DFT results

Calculations on one O atom on free-standing monolayer h-BN with a six-atom hole (one ring) (where it lands) with r2SCAN+rVV10 yield a net magnetic moment of 0.00 μ_B.